DFT results

compound; space group; method; result
YRh2Sb; P21/m; DFT (r2SCAN); "mean Bader basin volume (Y) 14.4 Å³; mean Bader basin volume (Rh) 19.9 Å³; mean Bader basin volume (Sb) 21.5 Å³"
changchengite (BiIrS); -; DFT (r2SCAN); "electrons per atom (filled shells, S 3p) 4.5; band centre from the valence band top (filled shells, S 3p) -4.34 eV"
Y6IrSn2; #189; DFT (r2SCAN); "resistivity times mean free path along worst axis 46.7 ×10⁻¹⁶ Ω m²; spin polarisation of current 37 %"
(NH4)2NaFeF6; #225; r2SCAN+U; "field gradient Vzz (Na) 0.00 ×10²¹ V/m²; field gradient Vzz (Fe) 0.00 ×10²¹ V/m²; field gradient Vzz (N) 0.00 ×10²¹ V/m²; field gradient Vzz (H) 3.25 ×10²¹ V/m²; field gradient's asymmetry (H) 0.00; quadrupole coupling size (H) 0.225 MHz"
YPt2Si; #62; DFT (r2SCAN); "permittivity at 633 nm (ε1) 6.2; permittivity at 633 nm (ε2) 20"
Pd8GeTe2; #12; DFT (r2SCAN); volume 17 Å³/atom
wurtzite cuprous hydride; -; DFT (r2SCAN); nearest neighbours (Cu–H) 1.72 Å
C5H12MnN2O9; #2; r2SCAN+U+rVV10; electron effective mass 8.30 m_e
Ca3Ce2ThP6; #12; r2SCAN+rVV10; distance to the next valence band 0.00 eV
BaCl2·H2O; #62; DFT (r2SCAN); "gap slope with pressure 117 meV/GPa; theoretical gap slope with log volume -3.58 eV; theoretical least direct gap slope with log volume -3.58 eV; hydrostatic bulk modulus 30.4 GPa"
Na2Mg3(SO4)3(OH)2·4H2O; #36; DFT (r2SCAN); bulk modulus 17 GPa
KSrBO3; P63/mmc; DFT (r2SCAN); "electron density of states mass 0.54 m_e; effective density of conduction states at 300 K 1e+19 per cm³; distance to the next conduction band 2.36 eV; hole mass 2.1 m_e; hole density of states mass 3.0 m_e; effective density of valence states at 300 K 1.3e+20 per cm³"
(H3O)BePO4; #33; DFT (r2SCAN); formation energy -1.9 eV/atom
Zr8CN2; #12; DFT (r2SCAN); states at the Fermi level 0.42 per eV per atom
C24H22O4; P-1; r2SCAN+rVV10; volume 9 Å³/atom
strontium zinc oxysulfide (SrZnOS); #63; DFT (r2SCAN); r2SCAN gap without the coupling 2.99 eV